Computed values

1. monoclinic francium copper tantalum sulfide (Fr3Cu3Ta2S8) in C2: r2SCAN+rVV10 number of electrons in occupied 3d states per Cu atom 9.7, occupied Cu 3d band center relative to the valence band maximum -1.86 eV, number of electrons in occupied 5d states per Ta atom 3.8, number of electrons in occupied 3p states per S atom 4.8, occupied S 3p band center relative to the valence band maximum -2.77 eV
2. orthorhombic yttrium nickel gallium germanide (YNiGaGe2) in Cmmm: DFT (r2SCAN) imaginary part of the interband dielectric function at 3 eV 15, imaginary part of the interband dielectric function at 5 eV 12